DFT results

compound, theory, minimum Ir-Ir internuclear distance [angstrom]
"[1-10] Σ3 asymmetric tilt GB of face-centered cubic Ir, boundary plane (771)/(113)", DFT (r2SCAN), 2.60